First-principles data

- ZnO (space group P63mc) with 1.39% Ti occupancy of the Zn sites (5.9×10²⁰ Ti atoms per cm³), periodically repeated neutral dopants, lattice constants fixed at the undoped r2SCAN values, no SOC: DFT (r2SCAN) (remark: not checked against measurements) ΔEV on doping (host-core aligned) -0.012 eV, fraction of spectral weight preserved at the valence band edge 92 %, percentage contribution of titanium to the valence band maximum (VBM) 0.1 %, EC(doped) − EC(undoped) with the host cores aligned -0.021 eV, Bloch character retained by the conduction band edge 99 %, fraction of the conduction band edge state on titanium 0.4 %